DFT results

- aqueous-phase reaction between HCl and Ge(OH)(GeH3)3 forming H2O and GeCl(GeH3)3, 1 mol dm⁻³ in pure water, undissociated forms, no explicit solvent: ωB97M-V/SMD//B3LYP-D4 (remark: checked against only a few measurements) Gibbs energy of reaction at 25 °C -61.2 kJ/mol, electronic energy of reaction -77.3 kJ/mol
- aqueous-phase reaction between H2O and Zr(OH)3(NH2) forming NH3 and Zr(OH)4, 1 mol dm⁻³ in pure water, undissociated forms, no explicit solvent: ωB97M-V/SMD//B3LYP-D4 (remark: checked against only a few measurements) Gibbs energy of reaction at 25 °C -66.4 kJ/mol, electronic energy of reaction -38.8 kJ/mol
- aqueous-phase reaction between HCl and SiF(NH2)2(NHSiH3) forming SiH3(NH2) and SiFCl(NH2)2, 1 mol dm⁻³ in pure water, undissociated forms, no explicit solvent: DLPNO-CCSD(T)/CBS//B3LYP-D4 plus ωB97M-V/SMD solvation (remark: checked against only a few measurements) Gibbs energy of reaction at 25 °C -31.5 kJ/mol
- aqueous-phase reaction between CH3C(O)OOH and SiF3(SnH3) forming CH3COOH and SiF3(OSnH3), 1 mol dm⁻³ in pure water, undissociated forms, no explicit solvent: ωB97M-V/SMD//B3LYP-D4 (remark: checked against only a few measurements) Gibbs energy of reaction at 25 °C -476.0 kJ/mol, electronic energy of reaction -482.2 kJ/mol